Computed values

HfO8Si3 in Cmmm, no. 65 by HSEsol => calculated minimum vertical band gap 5.049 eV